DFT results

- orthorhombic MgSiN2 (Pna21): HSEsol calculated widest gap in the density of states around EF 5.464 eV, calculated HOMO-LUMO energy gap ΔEHL 5.464 eV; vs measured: band gap 5.6 eV (X-ray emission and absorption)